First-principles data

amorphous InGaZnO4 of low density (5.24 g/cm³), In atom (bonded to 5 O; 3.72 Å from the defect) at an O vacancy holding two H (charge 0; as two H on metals; the missing O was bonded to 2 Ga and 1 Zn; nearest metals Ga at 1.7 Å, Ga at 1.9 Å, Zn at 3.4 Å, In at 3.9 Å and Ga at 4.1 Å) by HSE06 on r2SCAN geometries (remark: such values missed their lab check, which had only other elements; a learned potential made the glass) => ¹¹⁵In C_Q 151 MHz
interstitial N2 in a-InGaZnO with In:Ga:Zn = 1:1:2, vs. gas-phase N2, Fermi level set to the CB edge, site by a void, relaxed structure for q = 0: N2 molecule, zero metal coordination on each N by HSE06 (remark: a learned potential made the glass; not checked against measurements; without dispersion; one site in one model) => formation energy at charge 0 0.99 eV
TiAlN2 (I41/amd), Ni migration by the vacancy mechanism, an ordered alloy, on N's site, paired with a vacancy of N by PBEsol on r2SCAN geometries (remark: not checked against measurements) => solute–vacancy binding enthalpy at 0 K (positive when the pair is bound) 0.75 eV
chlorine at the coincidence-lattice interface of rhodium (111) with the titanium-terminated (111) face of TiN, 1.00 nm² of interface per solute atom, surface cell ratio 16:13, relative rotation 13.9°, residual TiN strain -0.4% / -0.4% by PBEsol (remark: the same calculation in r2SCAN missed its lab check; an idealized interface, with no sites tried inside the TiN; the conductor would break within itself first) => change in Griffith work of interfacial separation per solute atom (Rice-Wang, negative if embrittling), solute on the rhodium fracture surface -4.02 eV
β-Si3N4(0001) surface terminated with 6.0 NH2 and 6.0 NH per nm², band of the antisymmetric N-H stretch of hydrogen-bonded NH2 bonded to Si (one mode per cell) at the reacting site after the step N-H* + MoCl5 → N-MoCl4* + HCl, 1.5 nm² per periodic cell by PBEsol (remark: such values missed their lab check in r2SCAN+rVV10; the product may have lower forms) => ν̃_harm 3400 cm⁻¹
Al(CH3)2Cp adsorbed on Al/Rh-terminated RhAl(110) by detailed balance with unit sticking on r2SCAN+rVV10//rev-vdW-DF2 (remark: the same calculation in rev-vdW-DF2 missed its lab check on binding energies) => log10 of the desorption rate constant in s⁻¹ at 200 °C -9.3, log10 of the desorption rate constant in s⁻¹ at 300 °C -4.1, log10 of the desorption rate constant in s⁻¹ at 400 °C -0.5
SiH2 on the Si(100)-(2×1):H surface, one H on every dimer atom, coverage 0.85 per nm², reacted: its Si on 2 Si, inserted into a surface bond, and in the surface 1 Si-Si bond opened by RPBE-D3//r2SCAN+rVV10 (remark: not checked against measurements; other products may be lower) => reactive adsorption energy from the gas (negative if exothermic) -2.94 eV
gaseous MoCp(CO)(NO)⁻, doublet, anion of: carbonyl(cyclopentadienyl)(nitrosyl)molybdenum by ωB97X-D3(BJ) => smallest molybdenum–carbon internuclear separation (central atom to ligand) 1.934 Å, longest centre–ligand distance r_max(Mo–C) 2.405 Å, interatomic distance d(Mo-N) 1.778 Å, angle between the Mo–C bond and the Mo–Cp centroid vector 124 deg, C-Mo-N bond angle 90 deg, angle at Mo between the Cp ring center and N 146 deg
the gas-phase dissociative electron attachment e⁻ + MoO2(NMe2) → MoO2 + NMe2⁻ by r2SCAN-D4//ωB97X-D3(BJ) (remark: not checked against measurements) => Eth (thermochemical, 0 K) 3.38 eV
diamond (C), silver hopping between interstitial positions, path: the lowest for long-range travel, charge +1 by PBEsol => migration energy 3.93 eV
reaction IrH(PF3)4(g) + 1/16 chd(g) → Ir(s) + 4 PF3(g) + 3/8 CH4(g), chd: 1,3-cyclohexadiene by ωB97M-V with measured sublimation enthalpies (remark: this method missed its lab check) => ΔH_298K for the reaction 1.99 eV
gas-phase DEA reaction NbF4Cl + e⁻ → NbF4⁻ + Cl by B2GP-PLYP-D3(BJ)//ωB97X-D3(BJ) (remark: not checked against measurements) => Eth (thermochemical, 0 K) 2.05 eV
gas-phase reaction Zn(acac)2 + NH3 → Zn(NH2)(acac) + Hacac, acac: acetylacetonato by ωB97M(2)//PBE0-D3(BJ) (remark: not checked against measurements) => enthalpy of reaction at 298 K 115.9 kJ/mol
N occupying the oxygen site in amorphous 2:1:2 In-Ga-Zn oxide, O position, pre-defect bond distances (Å): 1.94 (Ga), 1.98 (Zn), 1.99 (Zn), 2.22 (In) by HSE06 (relaxed in HSE06) (remark: a learned potential made the glass; not checked against measurements, and a related check on crystals missed; one site in one model; includes a lasting rearrangement of the glass) => effective correlation energy U -0.42 eV
a free-standing (100) film of 6 cation layers cut from brookite (Pbca) TiO2, indexed on a 9.2 × 5.4 × 5.1 Å cell, with 1 × (O added as a peroxide) on each face per 28 Å² cell by LDA on r2SCAN+rVV10 geometries (remark: not checked against measurements) => specific surface energy (mean of both faces, relative to the crystal and free O2 at 0 K) 1.20 J m-2, peroxide formation energy per added O, referenced to the clean slab and O2 (negative = exothermic) -0.015 eV, absolute electrostatic potential energy difference between the vacuum regions on either side of the slab 0.01 eV
Mg adatom on suspended graphene with a V4 vacancy (a C atom plus its three nearest neighbours) by RPBE on r2SCAN+rVV10 geometries (remark: the same calculation in r2SCAN+rVV10 missed its lab check) => binding energy at the global-minimum site with respect to the free atom, positive if bound 0.42 eV, ETS (through-sheet penetration, free atom = 0) -0.39 eV, energy at the global minimum site vs. adatom on the pristine sheet -0.47 eV, saddle-point energy for permeation through the sheet, relative to an adatom on the pristine sheet -0.44 eV
gas-phase reaction cod → cyclo[CCCH2CH2CHCHCH2CH2] + H2, cod: 1,5-cyclooctadiene by optB88-vdW//PBE0-D3(BJ) (remark: not checked against measurements) => enthalpy of reaction at 298 K 185.2 kJ/mol
isolated slab with 5 metal-atom layers built from bulk P21/c Hf0.5Zr0.5O2 in the (111) orientation, ordered in alternate Hf and Zr planes, both in-plane lattice constants strained by +3%, zero adsorbate coverage by LDA on r2SCAN+rVV10 geometries (remark: not checked against measurements) => specific surface energy (mean of both faces, relative to the equally strained crystal) 1.66 J m-2, energy with respect to strain-free monoclinic bulk (P21/c) 627.2 meV per cation, E_rel of the parent bulk at equal strain (ref. unstrained bulk m-phase, P21/c) 89.0 meV per cation, absolute electrostatic potential energy difference between the vacuum regions on either side of the slab 0.01 eV
self-trapped holes (a peroxide at charge +2) in amorphous In-Ga-Zn oxide (In:Ga:Zn = 1:1:4), on atoms within a few Å of an O site at the top of the valence band, originally bonded to Zn at 1.86 Å, Zn at 1.89 Å, In at 1.97 Å by r2SCAN (remark: a learned potential made the glass; not checked against measurements, and a related check on crystals missed; one site in one model; the holes would rather be in the valence band) => (2+/0) transition level below the conduction band 1.84 eV, (2+/0) transition level above the valence band -0.64 eV
Si-doped GaN (P63mc, 2.78% of Ga sites substituted, 1.2×10²¹ cm⁻³), without spin-orbit coupling, periodic arrangement of neutral dopant atoms, undoped bulk r2SCAN cell dimensions by r2SCAN (remark: the same calculation in HSE06 missed its lab check) => computed Eg(charged) − Eg(neutral) for the undoped host with as many extra electrons in jellium -0.023 eV, shift of the absorption edge to higher energy in the dopant-free host with the same number of extra electrons in jellium 1.509 eV, electron effective mass from the plasma frequency (undoped host in jellium, same n) 0.462 m_e, unscreened ωp of the jellium-compensated pristine host at equal electron concentration 1.91 eV
the gas-phase dissociative electron attachment e⁻ + WCl2Br2 → WClBr2 + Cl⁻ by r2SCAN-D4//ωB97X-D3(BJ) (remark: not checked against measurements) => Eth (thermochemical, 0 K) 0.49 eV
tetragonal YRh2Si2 (yttrium rhodium silicide) (I4/mmm), structure optimized with r2SCAN by HSE06 => G/A (ballistic) across (001) 0.562 ×10¹⁵ S/m², G/A (ballistic) across (100) 0.402 ×10¹⁵ S/m², G/A (ballistic) across (110) 0.386 ×10¹⁵ S/m², G/A (ballistic) across (101) 0.426 ×10¹⁵ S/m², G/A (ballistic) across (111) 0.410 ×10¹⁵ S/m²
isolated Se⁰–Zr⁰ atom pair, zero of energy at infinitely separated atoms, lowest electronic state obtained by scalar-relativistic LDA (remark: not checked against measurements) => interaction energy at a separation of 2.2 Å -6.396 eV
gaseous InF3(OMe2), name: (dimethyl ether)trifluoroindium by ωB97M-V//ωB97X-D3(BJ) => O 2p weight in the hole orbital created by vertical ionization 61 %, H 1s weight in the hole orbital created by vertical ionization 20 %, C 2p weight in the hole orbital created by vertical ionization 10 %, F 2p weight in the hole orbital created by vertical ionization 6 %, RMS radius of the orbital vacated by vertical ionization 1.6 Å
gaseous AsFBr⁺, singlet, cation of: bromofluoroarsenic by ωB97X-D3(BJ) => ZPE 0.088 eV
CH2CHNH2* → CH2CHNH* + H* on Al/Ni-terminated NiAl(110) by rev-vdW-DF2 => breaking N-H bond distance at the TS 1.54 Å, modulus of the imaginary harmonic frequency of the transition structure on a rigid slab 829 cm⁻¹, net Bader charge of the adsorbate at the transition state -0.82 e, zero-point energy contribution to the forward activation barrier -0.23 eV
C2H6* → C2H5* + H* on the Si-terminated CoSi2(111) surface by harmonic transition-state theory on rev-vdW-DF2 (remark: this method missed its lab check on barriers) => log10(kf/s⁻¹) at 200 °C -0.2, log10(kf/s⁻¹) at 300 °C 1.8, log10(kf/s⁻¹) at 400 °C 3.2, log₁₀(k_−1/s⁻¹), reverse step, per site with θ = 1 for each reacting adsorbate, T = 300 °C 1.7, log10 of the reactive uptake coefficient per gas-surface collision at T = 300 °C -10.4
amorphous In-Ga-Zn oxide (In:Ga:Zn = 10:1:1), O atom (bonded to 4 In; 2.97 Å from the defect) at interstitial H (charge -1; as a hydroxyl; nearest metals Zn at 2.5 Å, In at 2.6 Å, In at 2.7 Å, In at 3.4 Å and In at 3.6 Å) by LAK on r2SCAN geometries (remark: such values missed their lab check; a learned potential made the glass; it may ionize in a larger cell; metals trap two of the electrons, and in HSE06 such forms are almost never as stable as charge +1; includes a lasting rearrangement of the glass) => NQCC C_Q for ¹⁷O -2.20 MHz
monoclinic HfO2 (P21/c), Mg on Hf's site, charge -2, atom: Hf with 7 O at 2.00 to 2.30 Å, 3.2 Å from the defect by PBEsol ΔSCF on r2SCAN geometries (remark: such values missed their lab check, which had only other elements; the frozen core may make Hf's shifts 10 to 20% too large) => Hf 4f core-level binding energy shift from the defect-free crystal -0.56 eV
HfO2/SiO2 gate stack on Si0.5Ge0.5(001) biaxially strained to Si, Si atom (bonded to 2 O at 1.63 to 1.65 Å and 2 Ge at 2.34 to 2.39 Å; 0.5 Å into the Si0.5Ge0.5 from the Si0.5Ge0.5/SiO2 interface at the channel's upper face) in a stack by PBEsol ΔSCF on HSE06 geometries (remark: atoms' shifts narrowly missed their lab check; one small model of the interface; the alloy is an ordered stand-in; the frozen core made Si's shifts 12% too large in test molecules) => Si 2p binding energy shift relative to the average inside the Si0.5Ge0.5 layer 1.54 eV, Si 2p core-level shift in the initial-state approximation, referenced to the mean line inside the Si0.5Ge0.5 0.84 eV, ΔBE(Si 2p) from final-state screening (vs. Si0.5Ge0.5 interior average) 0.70 eV
β-Ga2O3 (C2/m), La_Ga, neutral defect on the octahedrally coordinated Ga site by PBEsol (partly with r2SCAN force constants) + T-matrix (remark: not checked against measurements) => resonance frequency for phonon scattering 1.3 THz
B3 AlP, B_P, defect charge of -2 by r2SCAN => interatomic separation r(B-Al) for the 4 Al atoms closest to B 2.06 Å, k_stretch(B–Al) for the 4 nearest Al atoms 8.8 eV/Å²